{"formula": "SrPtGa₃ (100)", "sg": "I4mm, #107", "case": "slab thickness = 6.5 Å", "xc": "DFT (r2SCAN)", "average nearest-neighbor distance ⟨d_NN⟩ [Å]": 2.669, "slab thickness between the outermost nuclei [Å]": 4.712, "minimum atomic pair distance r_min [Å]": 2.495}